First-principles data

clean Pt(111) surface versus an a-SiO$_{2}$ surface with 4.1 OH groups per nm², initial uptake of bis(cyclopentadienyl)dimethylhafnium with no inhibitor, precursor supplied at 10 Pa / transition-state theory on r2SCAN+rVV10 (no better than guessing on published processes) (remark: this method missed its lab check on sticking probabilities; first steps on ideal surfaces, not a film's selectivity; one patch of a glass that a learned potential made; the slab has a lower form; this approach missed its lab check on selectivity; uptake on Pt(111) may be too high) / log10 of the uptake rate on Pt(111) over that on SiO2 (150 °C): 0.0 / log10 of the uptake rate on Pt(111) over that on SiO2 (250 °C): 0.0 / log10 of the uptake rate on Pt(111) over that on SiO2 (350 °C): 0.3